Calculated properties

Al3B4P5As2 (Imm2), +1.5% biaxial strain in the (010) plane, other dimensions held | rMS-RPBEl | E_strained − E_unstrained: 6.430 meV atom⁻¹ | average in-plane normal stress (+ tensile, − compressive): 4.228 GPa
Zn2SnGeO6 (R3) | SevenNet-l3i5 (machine-learned potential) | frequency of the lowest Γ-point optical mode (negative values denote imaginary frequencies): 108.0 1/cm